InGaZnO$_{4}$ in the amorphous state, O atom (bonded to 1 In, 1 Ga and 2 Zn; 3.29 Å from the defect) at an O vacancy holding two H (charge +2; as one H on metal and a hydroxyl; the missing O was bonded to 2 Ga and 1 Zn; nearest metals Ga at 1.8 Å, Ga at 1.9 Å, Zn at 2.5 Å, Zn at 3.9 Å and Ga at 3.9 Å) / LAK on r²SCAN geometries (remark: such values missed their lab check; a learned potential made the glass) / ¹⁷O C_Q: 3.47 MHz